Simulation summary

With scalar-relativistic r²SCAN, we obtain for a two-atom system of uncharged P and K in free space (for the lowest state found, signed by the polarity of the potassium end) an electric dipole moment at an internuclear distance of 1.6 Å of 5.65 D, an electric dipole moment at an internuclear distance of 1.8 Å of 6.13 D, an electric dipole moment at an internuclear distance of 2 Å of 6.63 D, an electric dipole moment at an internuclear distance of 2.2 Å of 7.29 D, an electric dipole moment at an internuclear distance of 2.4 Å of 8.11 D and an electric dipole moment at an internuclear distance of 2.6 Å of 8.94 D.